Simulation summary

Cs₂PdF₃Br (#38), ε_biax = -2.25% in the (001) plane, all other strains zero / HSE / computed band gap: 3.40 eV
Fe₂MnNi (#225), lattice fixed to that of Fe₂MnPt / LDA / computed band gap: 0.00 eV